We ran Boltzmann equation in PET-MAD, on a structure that the potential relaxed and DFT didn't on Ti₄BeN₂ (Cmcm) (temperature: 300) and found that its average fractional linewidth Γ/ω at room temperature from the phonon BTE with an ML potential is 0.41 %, its coherence (tunnelling) conductivity normalised to total κL at room temperature (BTE, MLIP force constants) is 0.85 %, its 4ph share of the total scattering rate of heat-carrying phonons at room temperature (phonon BTE with an ML potential) is 3.5 % and its mean free path above which phonons carry half of the heat at room temperature (Boltzmann transport, machine-learned potential) is 95.7 nm.
We ran Boltzmann equation in PET-OMat, on a structure that the potential relaxed and DFT didn't on Ti₄Sn (P2₁/m) (temperature: 300) and found that its average fractional linewidth Γ/ω at room temperature from the phonon BTE with an ML potential is 1.54 %, its coherence (tunnelling) conductivity normalised to total κL at room temperature (BTE, MLIP force constants) is 6.43 %, its 4ph share of the total scattering rate of heat-carrying phonons at room temperature (phonon BTE with an ML potential) is 4.6 % and its mean free path above which phonons carry half of the heat at room temperature (Boltzmann transport, machine-learned potential) is 24.1 nm.
We ran Boltzmann equation in PET-MAD, on a structure that the potential relaxed and DFT didn't on MgPd₈ (I4/mmm) (temperature: 300) and found that its average fractional linewidth Γ/ω at room temperature from the phonon BTE with an ML potential is 2.07 %, its 4ph share of the total scattering rate of heat-carrying phonons at room temperature (phonon BTE with an ML potential) is 8.7 % and its mean free path above which phonons carry half of the heat at room temperature (Boltzmann transport, machine-learned potential) is 8.9 nm.